DFT results

At the r2SCAN+rVV10 level, Fm-3m TiC(100) on P42/nmc ZrO2(100) (remark: this method failed a lab check: work of separation) shows a work of separation of 1.31 J/m². According to r2SCAN+rVV10, a CaSO4(001)/LiO(0001) stack has a work of separation of 0.50 J/m², a shortest distance across of 1.97 Å and an interface dipole of 1.26 eV. At the r2SCAN+rVV10 level, Fe(110)/CaF2(110) (remark: this method failed a lab check: a work of adhesion's change between two substrates) shows a work of separation of 0.63 J/m², a work of adhesion (at most twice the metal's surface energy) of 0.63 J/m² and a contact angle of 141 degrees. At the r2SCAN+rVV10 level, a LaN(100)/cubic HfO2(110) stack shows a work of separation of 1.37 J/m², a shortest distance across of 2.08 Å and an interface dipole of -0.46 eV.